Simulation summary

* Cs2NaVO4 (space group P21/m), (010) surface, 15.3 Å film: vdW-DF-cx ionization energy 4.81 eV
* CsPd2Rb3Se4 (space group Cm): PBEsol formation energy -0.89 eV per atom
* HgIn4Se3 (space group Pmn21), (010) slab, 8.0 Å thick layer: r²SCAN+D4 ionization energy 4.22 eV
* FeMo3S4 (space group P-1): PBEsol formation energy -0.65 eV per atom
* Y4SiSeS2 (space group P2/m), Zr substituting for Y (next to 3 S, 1 Se and 2 Si), 1 in 16: r²SCAN density of states within about 0.4 eV of the Fermi level 0.334 states/eV per atom
* BeTe2Zn (space group P3m1), (11-20) slab, 10.3 Å thick layer: HSE06 electron affinity 3.06 eV
* ordered Sn0.5Ge0.5 (space group P21), (100) slab, slab thickness 12.6 Å, H-passivated: r²SCAN computed band gap 0.85 eV
* CaPtSn (space group P-62m), (10-10) slab, 19.1 Å thick layer: PBEsol work function 3.12 eV
* AgAl4Au3La2 (space group P-4m2), neutral Au-on-Al antisite defect (site 2 of 3), 30-atom cell, chemical potentials of the pure elements: HSE06 (remark: doubtful: it includes the strain energy of another functional's geometry) formation energy 0.98 eV
* Ca2HfSb4Zr (space group P2/m), neutral Hf-on-Zr antisite defect, 32 atoms/cell: AM05 density of states within about 0.4 eV of the Fermi level 0.278 states/eV per atom
* cubic AlCs2F6Na, (110) slab, 6.1 Å thick layer: PET-MAD-S 1.6 (machine-learned potential) surface energy 0.42 J/m²
* Sc4GeTe4 (space group C2/m), I substituting for Te (4-fold site), 1 in 24: LDA (remark: doubtful: it includes the strain energy of another functional's geometry) substitution energy -0.77 eV
* AsGa6Sb5 (space group R3), neutral vacant Ga site (site 2 of 4), 24-atom cell, chemical potentials of the pure elements: PET-OMAD-S (machine-learned potential) formation energy 1.90 eV
* AsBiSc4Se2 (space group P2/m): HSE06 density of states within about 0.4 eV of the Fermi level 0.352 states/eV per atom
* cubic Cu3N, S replacing N, site fraction 1/8: HSE06 computed gap between filled and empty levels 0.000 eV
* HfSeTe (space group Cm), neutral vacant Hf site (next to 4 Se and 2 Te), 27-atom cell, chemical potentials of the pure elements: SG4 (remark: doubtful: it includes the strain energy of another functional's geometry) formation energy 5.54 eV